First-principles data

r²SCAN predicts that LaRh2Zn2 (space group I4/mmm) has an average QTAIM atomic volume of La of 21.1 Å³, an average QTAIM atomic volume of Rh of 20.7 Å³ and an average QTAIM atomic volume of Zn of 14.8 Å³.